DFT results

Q: What does HSE give for La3TaO7 [Pnma]?
A: The computed energy gap is 5.1 eV.
Experiment gives La3TaO7 (orthorhombic weberite, Cmcm) a band gap of 4.6 eV.

Task: estimate the HSEsol result for Mg5HfTa2N8 [P-1].
Answer: computed energy gap 1.9 eV

Task: estimate the HSE result for Ga4Zr3O12 [C2/m].
Answer: computed energy gap 4.9 eV

Task: estimate the r2SCAN+rVV10 result for NaSc2ZrO2N2 [R-3m].
Answer: computed energy gap 0.0 eV

Task: estimate the G0W0 with spin-orbit coupling result for Sr8Be2GeSi5B4O28 [P-4].
Answer: computed energy gap 7.8 eV

Q: What does HSE give for ZrSeS [P3m1]?
A: The computed energy gap is 1.3 eV.
Measurements on ZrSeS (P-3m1) find a band gap of 1.46 eV (single crystal, n-type, approximate).

Task: estimate the HSE result for chalcopyrite GaAlAs2 [I-42d].
Answer: computed energy gap 2.1 eV

Task: estimate the HSE result for Ag2MgSiTe4 [Pc].
Answer: computed energy gap 1.9 eV

Task: estimate the HSE result for Cs6TaVTe8 [Pmn2_1].
Answer: computed energy gap 1.9 eV

Task: estimate the r²SCAN result for SrMnSn [P4/nmm].
Answer: computed energy gap 0.1 eV

Task: estimate the r²SCAN result for CaMgN2 [R-3m].
Answer: computed energy gap 1.3 eV

Q: What does r²SCAN give for ScHfCN [P4/mmm]?
A: The computed energy gap is 0.0 eV.

Task: estimate the DD-r2SCANH result for Al2Si5C5N2 [R3m].
Answer: computed energy gap 2.0 eV

Q: What does HSE give for RbGdHf2O6 [Cmc2_1]?
A: The computed energy gap is 6.0 eV.

Q: What does GW (G₀W₀@r2SCAN) give for KNaS [Pnma]?
A: The computed energy gap is 4.7 eV.

Q: What does HSE give for CrTiTaO6 [P4_2nm]?
A: The computed energy gap is 3.5 eV.

Q: What does HSEsol give for MgBe2O3 [Imm2]?
A: The computed energy gap is 6.9 eV.

Q: What does HSE give for NaBC5 [P-6m2]?
A: The computed energy gap is 0.6 eV.

Task: estimate the HSE result for ZnTiN2 [Pna21].
Answer: computed energy gap 3.5 eV

Task: estimate the DD-r2SCANH with spin-orbit coupling result for Cs2HgSnTe4 [Fddd].
Answer: computed energy gap 1.6 eV

Task: estimate the r²SCAN result for GaNbO4 [P2_1/c].
Answer: computed energy gap 2.3 eV

Q: What does GGA-PBEsol give for Pt4ZnSi3 [Pmn2_1]?
A: The computed energy gap is 0.0 eV.

Task: estimate the HSE result for Si7P8 [C2/m].
Answer: computed energy gap 2.1 eV

Task: estimate the GW (G₀W₀@r2SCAN) result for CsAuGe2Cl6 [Pa-3] (start: r²SCAN).
Answer: computed energy gap 5.4 eV